Calculated properties

gaseous V(NH2)4, name: tetraamidovanadium; r2SCAN-D4//ωB97X-D3(BJ) (remark: not checked against measurements); first vertical ionization energy: 7.17 eV; adiabatic ionisation potential (AIP): 6.52 eV; adiabatic electron affinity (AEA): 0.20 eV; first VDE of the corresponding monoanion: 0.75 eV
gas-phase NbCl5(CO) fragmenting into NbCl4(CO) and atomic chlorine; r2SCAN-D4//ωB97X-D3(BJ) (remark: not checked against measurements); bond dissociation energy D_0: 3.01 eV
elementary step SiI2N(CH3)2* + * → SiIN(CH3)2* + I* on C54-TiSi2(111) with Si termination; r2SCAN+rVV10//rev-vdW-DF2 (remark: not checked against measurements); energy of reaction with all species adsorbed separately: -0.05 eV
amorphous In-Zn-O with In:Zn = 1:3, O atom (bonded to 4 Zn; 3.29 Å from the defect) at an O vacancy (charge +2; the missing O was bonded to 4 Zn; nearest metals Zn at 2.4 Å, Zn at 2.5 Å, Zn at 2.5 Å, Zn at 2.6 Å and Zn at 2.8 Å); r2SCAN (remark: not checked against measurements; a learned potential made the glass; without the cell's charged background, about 0.2 eV higher per unit of positive charge; with the core hole its sign may differ); initial-state O 1s core-level binding energy shift relative to the O average in the defect-free film: 0.58 eV; ΔEB(O 1s, initial state) with respect to the same site in the defect-free cell: 0.18 eV